compound  space group  case  method  remark  result
BN  F-43m  interstitial Mn, with the pure elements as reservoirs  r2SCAN with HSE06 band edges  a lower state may be missing; not checked against measurements  formation energy with the Fermi level at midgap 11.92 eV; energetically most favorable charge state, Fermi level halfway between VBM and CBM 1 e
ordered In0.125Al0.875N  Cm  Mn-for-In substitution (Mn_In), ordered alloy, chemical potentials referenced to the elemental phases  r2SCAN with HSE06 band edges  not checked against measurements  formation energy with the Fermi level at midgap -0.48 eV; energetically most favorable charge state, Fermi level halfway between VBM and CBM 0.00 e
ordered Ga0.5Al0.5Sb  P-4m2  Co-for-Al substitution (Co_Al), ordered alloy, chemical potentials referenced to the elemental phases  rev-vdW-DF2 with HSE06 band edges  not checked against measurements  formation energy with the Fermi level at midgap 1.65 eV; energetically most favorable charge state, Fermi level halfway between VBM and CBM -1 e
cuprite (cuprous oxide)  -  Ir-for-Cu substitution (Ir_Cu), μ_i = μ_i(pure element) for every species  rev-vdW-DF2 with HSE06 band edges  not checked against measurements  formation energy with the Fermi level at midgap 2.45 eV; energetically most favorable charge state, Fermi level halfway between VBM and CBM 0.00 e
B-niobium pentoxide  -  Rh-for-Nb substitution (Rh_Nb), μ_i = μ_i(pure element) for every species  rev-vdW-DF2 with HSE06 band edges  not checked against measurements  formation energy with the Fermi level at midgap 8.33 eV; energetically most favorable charge state, Fermi level halfway between VBM and CBM -1 e
ordered ZnSe0.25S0.75  P-43m  La-for-Zn substitution (La_Zn), ordered alloy, chemical potentials referenced to the elemental phases  HSE06  a hybrid suits this metal reservoir poorly; not checked against measurements  formation energy with the Fermi level at midgap -1.48 eV; energetically most favorable charge state, Fermi level halfway between VBM and CBM 1 e; E_f(q = +1, E_F = E_VBM) -2.99 eV
rhombohedral bismuth telluride  R-3m  Rh-for-Bi substitution (Rh_Bi), μ_i = μ_i(pure element) for every species  HSE06  a hybrid suits this metal reservoir poorly; not checked against measurements  formation energy with the Fermi level at midgap -0.19 eV; energetically most favorable charge state, Fermi level halfway between VBM and CBM 0.00 e; E_f(q = 0, E_F = E_VBM) -0.19 eV
BiSbTe3  P2/m  C-for-Bi substitution (C_Bi), ordered alloy, chemical potentials referenced to the elemental phases  HSE06  an unsure finite-size correction; not checked against measurements  formation energy with the Fermi level at midgap 4.66 eV; energetically most favorable charge state, Fermi level halfway between VBM and CBM 0.00 e; E_f(q = +1, E_F = E_VBM) 4.35 eV; E_f(q = 0, E_F = E_VBM) 4.66 eV; E_f(q = -1, E_F = E_VBM) 5.19 eV
InAlP2  P-4m2  Ca on In's site, with the pure elements as reservoirs  HSE06  not checked against measurements  formation energy with the Fermi level at midgap -0.23 eV; energetically most favorable charge state, Fermi level halfway between VBM and CBM -1 e; E_f(q = 0, E_F = E_VBM) 0.68 eV; E_f(q = -1, E_F = E_VBM) 0.91 eV
tetragonal PbTiO3  P4mm  Ce on Ti's site, with the pure elements as reservoirs  rev-vdW-DF2 with HSE06 band edges  not checked against measurements  formation energy with the Fermi level at midgap 0.57 eV; energetically most favorable charge state, Fermi level halfway between VBM and CBM 0.00 e
cadmoselite (cadmium selenide)  -  K-for-Cd substitution (K_Cd), μ_i = μ_i(pure element) for every species  rev-vdW-DF2 with HSE06 band edges  not converged with the cell's size; not checked against measurements  formation energy with the Fermi level at midgap 0.60 eV; energetically most favorable charge state, Fermi level halfway between VBM and CBM -1 e
galena (lead sulfide)  Fm-3m  Sr-for-Pb substitution (Sr_Pb), μ_i = μ_i(pure element) for every species  rev-vdW-DF2 with HSE06 band edges  not checked against measurements  formation energy with the Fermi level at midgap -3.35 eV; energetically most favorable charge state, Fermi level halfway between VBM and CBM 0.00 e